Q: What does M06-SX give for Ag₂InAsS₄ (No. 40) (remark: doubtful: it includes the strain energy of another functional's geometry)?
A: The energy relative to the ordered I4̄ structure is -75.37 meV atom⁻¹.

Q: What does PBEsol+SOC give for UCo₃ (No. 166) ((0001) in-plane biaxial strain of +4.5%, no out-of-plane cell relaxation) (remark: doubtful)?
A: The density of states within about 0.4 eV of the Fermi energy is 1.897 states/eV per atom, the maximum site-projected spin moment is 1.378 μ_B and the maximum magnitude of the site-projected orbital moment is 0.850 μ_B.

Task: estimate the r²SCAN result for LiMoPO (No. 51) (+1.2% (100) biaxial strain).
Answer: density of states within about 0.2 eV of the Fermi energy 0.597 states/eV per atom, energy difference ΔE with respect to the unstrained lattice 1.715 meV atom⁻¹ and direction-averaged in-plane stress σip (positive for tension) 1.981 GPa

Q: What does r²SCAN give for baddeleyite-type TiO2 (P21/c) (+3% uniaxial strain along [010], other dimensions held)?
A: The conduction-band effective mass is 1.78 m₀.
When unstrained TiO2 (anatase, I41/amd) is measured, the electron mass is 1 m_e (approximate).

Q: What does LAK give for PdPt₃Ge₈ (No. 221)?
A: The refractive index n (λ = 193 nm) is 2.158 and the extinction coefficient at 193 nm is 2.608.

Task: estimate the SevenNet-0 (machine-learned potential) result for Pb2CdTe3 (I4/mmm).
Answer: Hill shear modulus 10.75 GPa, Young's modulus (Voigt–Reuss–Hill average) 28.70 GPa, elastic stiffness c11 53.70 GPa, elastic stiffness c12 29.85 GPa, elastic stiffness c13 3.82 GPa and elastic stiffness c33 77.37 GPa

Q: What does r²SCAN give for Fe₇Ni₃ (No. 12) (+2% [001] uniaxial strain, lateral dimensions fixed)?
A: The density of states within about 0.2 eV of the Fermi energy is 0.753 states/eV per atom, the electron spin polarization in an energy window around EF is -66.37 % and the maximum site-projected spin moment is 2.824 μ_B.

Q: What does SevenNet-l3i5 (machine-learned potential) give for HfZn (No. 129) (remark: doubtful: it relaxed to a cell whose proportions differ from the given one's by over 8%)?
A: The elastic stiffness c44 is 50.82 GPa, the Poisson's ratio (Hill) is 0.382, the speed of sound (longitudinal, polycrystalline) is 3.564 km s⁻¹, the speed of sound (shear waves, polycrystal) is 1.556 km s⁻¹ and the elastic-constant Debye temperature TD is 197.8 K.

Q: What does HSE06 give for Pt₃Cu₄ (No. 160)?
A: The calculated bandgap is 0.00 eV.

Task: estimate the r²SCAN result for Hf₃CdC₂ (No. 194).
Answer: density ρ 11.74 g/cm3, mean NN distance 2.402 angstrom, cell parameter a 3.288 angstrom, c 20.30 angstrom and mean distance between the cadmium site and the 12 closest atoms 3.225 angstrom

Q: What does PBEsol give for Au₃Cu (No. 11)?
A: The density of states within about 0.4 eV of the Fermi energy is 0.289 states/eV per atom and the E − E(Pmmn) is -5.87 meV atom⁻¹.

Q: What does PBEsol give for Hf3Co2Cu2 (I4/mmm) (at 3 GPa) (remark: doubtful: two programs disagree under PBEsol)?
A: The total magnetic moment per atom is 0.10 Bohr magnetons per atom.

Q: What does MGGAC give for Fe₆C₃N₂ (No. 166) (under 2 GPa)?
A: The calculated bandgap is 0.00 eV.

Task: estimate the LDA result for PdPtNi6 (P-6m2) (no spin) (remark: doubtful: it includes the strain energy of another functional's geometry).
Answer: total energy minus that of the run with ferromagnetic starting moments 42.27 meV per Ni atom

Q: What does PET-OMat-S (machine-learned potential) give for CsRbZnH₄ (No. 63)?
A: The Hill shear modulus is 9.27 GPa, the Young's modulus (Voigt–Reuss–Hill average) is 21.98 GPa, the Poisson's ratio (Hill) is 0.186, the speed of sound (longitudinal, polycrystalline) is 2.534 km s⁻¹, the speed of sound (shear waves, polycrystal) is 1.574 km s⁻¹ and the elastic-constant Debye temperature TD is 196.2 K.

Task: estimate the PBEsol result for YTiTaO₆ (No. 102).
Answer: ΔEf -3.22 eV atom⁻¹

Q: What does PBEsol give for SnCu₃O₄ (No. 38)?
A: The density ρ is 6.207 g/cm3 and the mean NN distance is 1.967 angstrom.

Task: estimate the HSE06 result for Ti₂Cu₃ (No. 139) (+1% (001) biaxial strain).
Answer: density of states within about 0.2 eV of the Fermi energy 0.440 states/eV per atom and electron spin polarization in an energy window around EF -1.12 %

Task: estimate the PBEsol result for BaRu₂Ga₅ (No. 71).
Answer: cell volume per atom 19.2 Å³ per atom

Task: estimate the r²SCAN result for Cu7Ag (P-6m2) (-0.75% biaxial strain in the (10-10) plane).
Answer: c 4.173 angstrom, density ρ 9.400 g/cm3, mean NN distance 2.533 angstrom, smallest first-neighbour distance of copper 2.487 angstrom, maximum distance from Cu to its first-shell neighbors 2.717 angstrom and strain along the (101̄0) plane normal 0.876 %

Q: What does r²SCAN give for ScTaN₂O (No. 69)?
A: The orientationally averaged effective hole mass (harmonic average) is 0.394 m₀.

Task: estimate the PET-OMAD-S (machine-learned potential) result for Sc2MoO6 (I-42m).
Answer: cell volume per atom 12.0 Å³ per atom

Q: What does HSE06 give for YFe₂Al₂ (No. 139) (spin-restricted)?
A: The density of states within about 0.4 eV of the Fermi energy is 0.583 states/eV per atom and the energy difference E − E(FM start) is 1014 meV per Fe atom.

Task: estimate the r²SCAN result for PdNiSb₄ (No. 123).
Answer: cell volume per atom 22.7 Å³ per atom